DFT results

SiH2I2 on clean Pt(111), coverage 0.94 per nm², reacted: split into SiH (on Pt), H (on Pt) and 2 × I (on Pt), 1 Si-H and 2 I-Si bonds opened by rev-vdW-DF2 → shortest Si(adsorbate)-Pt(surface) bond length 2.28 Å